clean (0001) surface of ruthenium, surface Ru atom (bonded to 9 Ru, and to Br of the adsorbate; level with the adsorbate-free surface's top heavy atom; one of 3 alike) beside intact adsorbed SiBr4, coverage = 0.99/nm2 by r2SCAN on r2SCAN+rVV10 geometries (remark: at best metastable, as a reacted form is lower) → Bader charge of Ru (ground state) 0.00 e, Bader charge of Ru (with the core hole, counting its charge) -0.27 e